Computed values

| formula | case | method | remark | distance between the hydrogen solute and its closest copper neighbor [angstrom] | distance between the hydrogen solute and its closest tungsten neighbor [angstrom] | Bader charge of the H solute [e] | volume of the Voronoi polyhedron around the H solute [Å³] |
|---|---|---|---|---|---|---|---|
| H at the coincidence interface of Cu(111) with W(110) | most stable site, one solute atom per 1.11 nm², matched at 10:8 surface cells, rotated by 5.3°, W strained by -0.3% and -2.3% | DFT (r2SCAN) | an idealized interface, with no sites tried inside the W | 1.87 | 1.92 | -0.43 | 7.6 |